Calculated properties

When AgCu (P63/mmc, No. 194) is calculated with DFT (r2SCAN), the lowest Γ-point phonon frequency excluding acoustic modes (imaginary reported as negative) is 88.29 cm^-1. We ran DFT (PBEsol) on MgSc2B6 (P6/mmm) and found that its elastic stiffness constant C33 is 368.6 GPa, its elastic stiffness constant C44 is 151.6 GPa, its Poisson's ratio ν_H in the Hill approximation is 0.132, its longitudinal wave velocity of the polycrystalline aggregate is 11.15 km/s, its polycrystalline transverse sound velocity is 7.263 km/s and its Debye temperature from elastic constants is 1111 K. When MgCd3S2Se2 (R3m, No. 160) (+2% biaxial strain in (0001), no Poisson relaxation) is calculated with PET-OMat-S (machine-learned potential), the lowest Γ-point phonon frequency excluding acoustic modes (imaginary reported as negative) is -35.91 cm^-1. When Cs2KRbAu2P2 (Pm, No. 6) (at p = 2 GPa) is calculated with evGW@r2SCAN, the theoretical lowest direct band-gap energy E_dir is 1.836 eV. When CdZnSnO4 (Imma, No. 74) is calculated with PET-OMat-S (machine-learned potential), the lowest Γ-point phonon frequency excluding acoustic modes (imaginary reported as negative) is 57.76 cm^-1, the average lattice thermal conductivity at room temperature is 5.584 W m-1 K-1 and the mean phonon thermal conductivity κ_ph at room temperature, excluding phonon-isotope scattering is 5.671 W m-1 K-1. When Pt2CuZn (I4/mmm) is calculated with r2SCAN+SOC, the mean density of states in a window of roughly ±0.2 eV centred on E_F is 0.361 states/eV per atom and the mean carrier speed at the Fermi energy is 7.448 10⁵ m/s. We ran hybrid DFT (HSE06) on MgGeP2 (I-42d, No. 122) (under biaxial strain of -2% in the (100) plane) and found that its atomic volume is 22 Å³/atom. We ran DFT (r2SCAN) on In4P3Sb (Pmm2, No. 25) and found that its formation energy from the elements is -0.3 eV atom⁻¹. We ran hybrid DFT (HSE06) on PdAuO2 (R-3m) (on the lattice of PdGaO2) and found that its mean density of states in a window of roughly ±0.2 eV centred on E_F is 0.698 states/eV per atom and its mean carrier speed at the Fermi energy is 3.667 10⁵ m/s. We ran DFT (r2SCAN) on two-layer pseudowollastonite (CaSiO3) (C2/c, No. 15) (under biaxial strain of -1% in the (001) plane) and found that its d_max from O to its first coordination shell is 1.662 Å and its strain perpendicular to the (001) plane is 0.849 %. We ran PET-OMat-S (machine-learned potential) on PbLaAgSeTe2 (Cmcm, No. 63) (remark: without LO-TO splitting) and found that its ω_max(Γ) is 142 cm^-1. When TiTa3Si2 (Fmm2, No. 42) (under biaxial strain of +1.5% in the (001) plane) is calculated with DFT (r2SCAN) (remark: without LO-TO splitting), the ω_max(Γ) is 417 cm^-1. We ran hybrid DFT (HSE06) on Sc3PdAg2 (P4/mmm) and found that its mean density of states in a window of roughly ±0.2 eV centred on E_F is 0.605 states/eV per atom. We ran rVV10 on CdI2-type VI2 (P-3m1) and found that its magnetic moment is 1.0 μ_B/atom. When SrAl2S4 (I422, No. 97) is calculated with DSH, the theoretical VBM–CBM gap is 5.9 eV. When MnCr2S4 (P-1, No. 2) is calculated with DFT (PBEsol), the formation energy from the elements is -0.7 eV atom⁻¹. We ran optB88-vdW on Sr2CN2ClBr (Cm, No. 8) and found that its formation energy from the elements is -1.8 eV atom⁻¹. We ran DFT (LDA) on Rb2CaCl2I2 (I4/mmm) (remark: without LO-TO splitting) and found that its ω_max(Γ) is 318 cm^-1. We ran DFT (r2SCAN) on Ba2Ni2SnSbGe4 (Amm2, No. 38) and found that its formation energy from the elements is -0.5 eV atom⁻¹. When Pt3P2 (P-4m2) is calculated with DFT (LDA) (remark: doubtful: it includes the strain energy of another functional's geometry), the formation energy from the elements is -0.3 eV atom⁻¹. When K2NiF4-type Ba2SnO4 (+1% uniaxial strain parallel to [001]) is calculated with G0W0+BSE, the refractive index n at 589 nm with electron-hole interaction is 2.080. When AgSbO2 (Pnma, No. 62) is calculated with DFT (PBEsol), the atomic volume is 16 Å³/atom. We ran optB88-vdW on In3Ga2P4Sb (R3m, No. 160) (under biaxial strain of +1.6% in the (0001) plane) and found that its atomic volume is 27 Å³/atom. We ran MS0 on MgLu2Zn (Fm-3m, No. 225) and found that its formation energy from the elements is -0.1 eV atom⁻¹. We ran DFT (PBEsol) on LiNO2 (Imm2, No. 44) and found that its formation energy from the elements is -1.0 eV atom⁻¹. As measured, LiNO2 (phase not stated) has a formation enthalpy of -372.4 kJ/mol (298 K). When CsVSe3 (C2221, No. 20) is calculated with DFT (PBEsol), the formation energy from the elements is -0.9 eV atom⁻¹. We ran DFT (PBEsol) on V2Mo3 (R-3m) and found that its mean density of states in a window of roughly ±0.2 eV centred on E_F is 0.607 states/eV per atom, its G_H is 96.81 GPa, its VRH-averaged elastic modulus E is 257.1 GPa, its elastic stiffness constant C11 is 372.8 GPa, its elastic stiffness constant C12 is 176.4 GPa and its elastic stiffness constant C13 is 201.1 GPa. When LaCo2Ge2 (I4/mmm) (on the lattice of LaAu2Ge2) is calculated with DFT (PBEsol), the bulk resistivity × MFP, directional mean is 14.67 10⁻¹⁶ Ω m², the basal-plane ρλ is 15.66 10⁻¹⁶ Ω m² and the ρ × λ parallel to the c axis is 13.03 10⁻¹⁶ Ω m². When Ca3Ru2Au (P4/mmm, No. 123) is calculated with DFT (LDA), the mean density of states in a window of roughly ±0.2 eV centred on E_F is 0.985 states/eV per atom, the degree of spin polarisation around E_F is -16.87 % and the largest local spin magnetic moment μ_spin is 0.841 μB. When Sc3Te2Se (P-3m1, No. 164) is calculated with DFT (PBEsol), the ρ_calc is 5.694 g/cm^3, the average nearest-neighbor distance ⟨d_NN⟩ is 2.787 Å, the unit cell dimension a is 3.990 Å, the c lattice constant is 9.924 Å and the Sc-site bond length averaged over the 6 nearest neighbours is 2.841 Å. We ran RPA@PBEsol on TaFeIrAl (F-43m) (remark: doubtful: it includes the strain energy of another functional's geometry) and found that its formation energy from the elements is -0.6 eV atom⁻¹. We ran DFT (PBEsol) on Na5AuO2Te (P4/mmm) and found that its bulk modulus is 34 GPa.